{"formula": "W3MoTe8", "sg": "P63/mmc", "xc": "r2SCAN+rVV10", "ρ [g/cc]": 8.98, "energy relative to competing phases [meV/atom]": 22, "E_coh per atom [eV atom⁻¹]": 4.41}